Simulation summary

| formula | system | theory | remark | E_B(In 3d5/2) (adsorbate-free surface E_vac = 0, calibrated to one experimental line) [eV] |
|---|---|---|---|---|
| OH-terminated amorphous InGaZnO4 (6.9 OH nm⁻²) | In atom (in C2H7InNO; bonded to O and N, and to 2 O of the surface) of the adsorbed product of the step O-In(NMe2)2* + H2O → O-In(NMe2)(OH)* + HNMe2 (earlier: In(NMe2)3 monomer binds at O-H and loses NMe2 as HNMe2), θ = 0.86 nm⁻² | PBEsol ΔSCF on r2SCAN+rVV10 geometries | its lab check passed, but had no case like this; one small patch, and a learned potential made the glass; the surface is metastable, as it has a lower form; its calibration, in a metal, may not carry over; the product may have lower forms | 449.74 |
| clean bixbyite In2O3(111) surface | surface In atom (bonded to 4 O, and to Cl of the adsorbate; 1.0 Å below the adsorbate-free surface's top heavy atom) beside reacted MoO2Cl2 (split into ClMoO2 (on In and O) and Cl (on In)), θ = 0.56 nm⁻² | HSE06 ΔSCF on r2SCAN+rVV10 geometries | its lab check passed, but had no case like this; its calibration, in a metal, may not carry over; other products may be lower | 449.97 |